PBE+U gives Ti2PbSrO6 (space group P4/mmm) a theoretical smallest direct gap of 2.663 eV.
HSE06@PBE gives AlGa5N2P4 (space group Cm) (-3% strain along the [010] axis, no transverse cell relaxation) a theoretical smallest direct gap of 0.971 eV.